Compound  Space group  Theory  Remark  D(E) averaged from about 0.2 eV below to about 0.2 eV above E_F [states/eV per atom]  Mean Fermi velocity ⟨v_F⟩ [10⁵ m/s]  Spin polarization near the Fermi level [%]  Maximum spin magnetic moment on a single atom [Bohr magnetons]
cubic TiNbVSn  F-43m, cubic  GAM  doubtful  0.437  2.333  -8.84  1.296